{"formula": "CeNi5", "sg": "P6/mmm", "xc": "r2SCAN", "C_abs/V of a small sphere in water (400–700 nm) [μm²/μm³]": 13, "C_abs/V of a small sphere in water (700–1350 nm) [μm²/μm³]": 3.2}
{"formula": "UMoC2", "sg": "Pnma", "xc": "r2SCAN", "C_abs/V of a small sphere in water (400–700 nm) [μm²/μm³]": 12, "C_abs/V of a small sphere in water (700–1350 nm) [μm²/μm³]": 4.7}
{"formula": "ZrNbFe4", "sg": "F-43m", "xc": "r2SCAN", "C_abs/V of a small sphere in water (400–700 nm) [μm²/μm³]": 11, "C_abs/V of a small sphere in water (700–1350 nm) [μm²/μm³]": 3.4}
{"formula": "HfTiCu2Sn4", "sg": "P4mm", "xc": "r2SCAN", "C_abs/V of a small sphere in water (400–700 nm) [μm²/μm³]": 11, "C_abs/V of a small sphere in water (700–1350 nm) [μm²/μm³]": 4.4}
{"formula": "TiRh2Cu", "sg": "Pmmn", "xc": "r2SCAN", "C_abs/V of a small sphere in water (400–700 nm) [μm²/μm³]": 7.9, "C_abs/V of a small sphere in water (700–1350 nm) [μm²/μm³]": 4.0}
{"formula": "SrAu4Sn6", "sg": "I-42m", "xc": "r2SCAN", "C_abs/V of a small sphere in water (400–700 nm) [μm²/μm³]": 13, "C_abs/V of a small sphere in water (700–1350 nm) [μm²/μm³]": 3.3}
{"formula": "LuB4", "sg": "P4/mbm", "xc": "r2SCAN", "C_abs/V of a small sphere in water (400–700 nm) [μm²/μm³]": 20, "C_abs/V of a small sphere in water (700–1350 nm) [μm²/μm³]": 8.0}
{"formula": "Ba3Ag3In8", "sg": "Immm", "xc": "r2SCAN", "C_abs/V of a small sphere in water (400–700 nm) [μm²/μm³]": 14, "C_abs/V of a small sphere in water (700–1350 nm) [μm²/μm³]": 4.3}
{"formula": "Pt2NiSi", "sg": "Fmmm", "xc": "r2SCAN", "C_abs/V of a small sphere in water (400–700 nm) [μm²/μm³]": 12, "C_abs/V of a small sphere in water (700–1350 nm) [μm²/μm³]": 3.6}
{"formula": "Sr2Ag3Sn4Ge", "sg": "P-4m2", "xc": "r2SCAN", "C_abs/V of a small sphere in water (400–700 nm) [μm²/μm³]": 17, "C_abs/V of a small sphere in water (700–1350 nm) [μm²/μm³]": 6.0}
{"formula": "Sr4Pd3Ga", "sg": "Pmm2", "xc": "r2SCAN", "C_abs/V of a small sphere in water (400–700 nm) [μm²/μm³]": 28, "C_abs/V of a small sphere in water (700–1350 nm) [μm²/μm³]": 8.2}
{"formula": "WMoBe4", "sg": "P-3m1", "xc": "r2SCAN", "C_abs/V of a small sphere in water (400–700 nm) [μm²/μm³]": 11, "C_abs/V of a small sphere in water (700–1350 nm) [μm²/μm³]": 3.6}